Simulation summary

When Mg vacancy in Ca2Mg(PO4)2·2H2O (P-1) is calculated with r2SCAN with HSE06 band edges (remark: further charges may be stable), the unpaired-spin count for q = +2 is 0.00, the unpaired-spin count for q = +1 is 1, the unpaired-spin count for q = -1 is 1 and the unpaired-spin count for q = -2 is 0.00.

We ran r2SCAN with HSE06 band edges on Cr_Nb in ζ-niobia and found that its zero-phonon line for hole capture in charge state -1 is 2.24 eV, its lattice relaxation energy for hole capture by the -1 charge state is 0.79 eV, its ⟨ħω⟩ (h⁺ capture, initial q = -1) is 77 meV, its lower limit on the Huang–Rhys factor for hole capture by a center of charge -1 is 10.2, its classical NMP hole-capture barrier (initial charge state -1) is 0.67 eV and its peak photon energy emitted if hole capture by the -1 charge state is radiative is 1.46 eV.

When Vac_O in Ba2Sc2B4O11 (C2/c) (at (0.01, 0.22, 1.0), Wyckoff 8f) is calculated with r2SCAN with HSE06 band edges (remark: further charges may be stable), the zero-phonon line for hole capture in charge state 0 is 3.31 eV, the lattice relaxation energy for hole capture by the 0 charge state is 1.58 eV, the ⟨ħω⟩ (h⁺ capture, initial q = 0) is 86 meV, the classical NMP hole-capture barrier (initial charge state 0) is 0.47 eV, the peak photon energy emitted if hole capture by the 0 charge state is radiative is 1.72 eV and the emission linewidth at 300 K for hole capture by the 0 charge state is 0.90 eV.

We ran HSE06 hybrid DFT on AlAuS2 (Cmme) and found that its calculated monolayer energy gap is 4.08 eV.

When the SnCuLa3S7 (11-20) surface (P63) (terminated by La over La and 2 S) is calculated with r2SCAN meta-GGA, the vertical relaxation of surface lanthanum (negative towards the centre of the slab) is -0.39 Å.

We ran r2SCAN with HSE06 band edges on F_O in orthorhombic dibarium silicate (Pnma) (4c site (0.19, 0.25, 0.43), most favorable growth conditions for this defect) and found that its energy of formation for net charge +1 with the electron chemical potential at the VBM is -2.81 eV, its energy of formation for net charge 0 with the electron chemical potential at the VBM is 2.26 eV and its energy of formation for net charge -1 with the electron chemical potential at the VBM is 6.91 eV.

When Te on Ge's site in Ge2TeSe (Pm) (site 1b at 0.46 0.5 0.47, in the growth that favours it most) is calculated with r2SCAN+rVV10 with HSE06 band edges (remark: further charges may be stable), the energy of formation for net charge +2 with the electron chemical potential at the VBM is 1.46 eV and the energy of formation for net charge 0 with the electron chemical potential at the VBM is 0.72 eV.

When Sb_Ge in HgCu2GeTe2Se2 (C2) (Δμ at the growth limit of lowest defect ΔHf) is calculated with r2SCAN+rVV10 with HSE06 band edges, the energy of formation for net charge +1 with the electron chemical potential at the VBM is 0.64 eV and the energy of formation for net charge 0 with the electron chemical potential at the VBM is 1.05 eV.

When N on O's site in ZnTa2O6 (Pbcn) (site 8d at 0.24 0.21 0.07) is calculated with r2SCAN with HSE06 band edges, the unpaired-spin count for q = +1 is 2, the unpaired-spin count for q = 0 is 1 and the unpaired-spin count for q = -1 is 0.00.

When the Heusler GaMnCo2 (100) surface (Fm-3m) (terminated by MnGa over 2 Co) is calculated with r2SCAN meta-GGA, the work function φ is 3.8 eV.

When the Ti11Se4 (20-1) surface (C2/m) (terminated by Ti over Se) is calculated with r2SCAN meta-GGA, the work function φ is 3.5 eV.

We ran r2SCAN with HSE06 band edges on Pr on Al's site in rhombohedral Al4C3 (site 6c at 0 0 0.29) (remark: 4f levels left out) and found that its (+1/0) CTL above the VBM is 0.38 eV and its (+1/0) CTL below the CBM is 1.78 eV.

When interstitial Li in alpha-quartz SiO2 (P3221) is calculated with HSE06 hybrid DFT (remark: shallow levels aren't counted), the highest stable q is 1 e.

When the alpha-tristrontium phosphate (01-15) surface (R-3m) (terminated by O over 2 O, from the bulk band edges) is calculated with r2SCAN meta-GGA, the electron affinity χ is 0.6 eV.

We ran r2SCAN meta-GGA on the double perovskite OsInCa2O6 (010) surface (terminated by O over O) and found that its specific surface energy is 1.4 J/m².

When neutral Vac_W in Mo4W5Nb (P4/mmm) (Wyckoff position 1d at (0.5, 0.5, 0.5), in the W-rich limit) is calculated with r2SCAN meta-GGA, the formation energy of the unrelaxed defect is 3.29 eV and the variation of the total magnetic moment is 0.0 μB.